DFT results

The reaction Hf(NMe2)4 → C8H23HfN4* + H* (by C-H scission; Hf(NMe2)4 = tetrakis(dimethylamido)hafnium) at a full inhibitor layer of octylphosphonic acid (bound by OctPO3H2 → PC8H18O3* + ½ H2; 5.7 per nm²), less one molecule per cell, on Ru(0001) (clean surface) (cell footprint 1.57 nm², gas pressure set to 10 Pa) was studied in transition-state theory on r²SCAN+rVV10 (remark: not checked against measurements; from a constrained structure, not a true saddle; the reference layer relaxed to a lower form; with estimated vibrations), where its log10 of the pre-exponential factor for the reaction from the adsorbed state in s⁻¹ at 250 °C equals 8.6 and its log k (base 10, k in s⁻¹) for the surface reaction from the adsorbed state at 250 °C equals -49.9.

The reaction HfCl4 → HfCl3* + Cl* at a full inhibitor layer of imidazole (bound by imidazole → C3H3N2* + ½ H2; 6.1 per nm²) on bare W(110) (1.48 nm² cell, gas at 10 Pa) was studied in transition-state theory on r²SCAN+rVV10 (remark: not checked against measurements; the inhibitors move aside, over an unknown barrier; with estimated vibrations), where its log10 of the pre-exponential factor for the reaction from the adsorbed state in s⁻¹ at 250 °C equals 13.1 and its log k (base 10, k in s⁻¹) for the surface reaction from the adsorbed state at 250 °C equals -2.2.

The reaction Ru(chd)(CO)3 → RuC8H7O2* + H* + CO* (in which further bonds part too; Ru(chd)(CO)3 = tricarbonyl(1,3-cyclohexadiene)ruthenium) on bare Cu(111) (0.88 nm² cell, gas at 10 Pa) was studied in transition-state theory on r²SCAN+rVV10 (remark: this method missed its lab check on sticking probabilities; a lower, reacted state exists), where its log10 of the pre-exponential factor for the reaction from the adsorbed state in s⁻¹ at 250 °C equals 12.8 and its log k (base 10, k in s⁻¹) for the surface reaction from the adsorbed state at 250 °C equals 3.4.

The reaction [C6H5N]H* + Y(MeCp)3 → [C6H5N]Y(MeCp)2* + MeCpH (Y(MeCp)3 = tris(methylcyclopentadienyl)yttrium) at a full inhibitor layer of aniline (bound by aniline + OH* → C6H6N* + H2O; 4.2 per nm²) on amorphous HfO2 with 6.7 OH per nm² (1.19 nm² cell, gas at 10 Pa) was studied in transition-state theory on r²SCAN+rVV10 (remark: not checked against measurements; from a constrained structure, not a true saddle; one patch of a glass that a learned potential made; with estimated vibrations), where its log10 of the pre-exponential factor for the reaction from the adsorbed state in s⁻¹ at 250 °C equals 11.1 and its log k (base 10, k in s⁻¹) for the surface reaction from the adsorbed state at 250 °C equals -24.3.

The reaction [C3H7O]* + Ru(tmm)(CO)3 → [C3H7O]Ru(tmm)(CO)2* + CO (Ru(tmm)(CO)3 = tricarbonyl(trimethylenemethane)ruthenium) at a full inhibitor layer of isopropanol (bound by iPrOH → C3H7O* + ½ H2; 5.0 per nm²) on clean (100) surface of TiN (cell footprint 1.78 nm², gas pressure set to 10 Pa) was studied in transition-state theory on r²SCAN+rVV10 (remark: not checked against measurements; from a constrained structure, not a true saddle; with estimated vibrations), where its log10 of the pre-exponential factor for the reaction from the adsorbed state in s⁻¹ at 250 °C equals 11.3 and its log k (base 10, k in s⁻¹) for the surface reaction from the adsorbed state at 250 °C equals -47.1.

The reaction Ru(dmpd)2 → Ru(dmpd)* + dmpd* (Ru(dmpd)2 = bis(2,4-dimethylpentadienyl)ruthenium) on Pt(111) (clean surface) (cell footprint 1.07 nm², gas pressure set to 10 Pa) was studied in transition-state theory on r²SCAN+rVV10 (remark: this method missed its lab check on sticking probabilities; a higher saddle may lie on the way; an unconfirmed saddle; its electronic state is in doubt; the adsorbed molecule has a nearly broken bond; with estimated vibrations), where its log10 of the pre-exponential factor for the reaction from the adsorbed state in s⁻¹ at 250 °C equals 13.8 and its log k (base 10, k in s⁻¹) for the surface reaction from the adsorbed state at 250 °C equals -3.3.

The reaction MoO2Br* + H2 → MoHOBr(OH)* on non-crystalline Al2O3 with 7.2 OH nm⁻², on which O-H* + MoO2Br2 → O-MoO2Br* + HBr has taken place (cell footprint 1.11 nm², gas pressure set to 10 Pa) was studied in transition-state theory on r²SCAN+rVV10 (remark: not checked against measurements; one patch of a glass that a learned potential made; the slab has a lower form; with estimated vibrations), where its log10 of the pre-exponential factor for the reaction from the adsorbed state in s⁻¹ at 250 °C equals 11.0 and its log k (base 10, k in s⁻¹) for the surface reaction from the adsorbed state at 250 °C equals -5.2.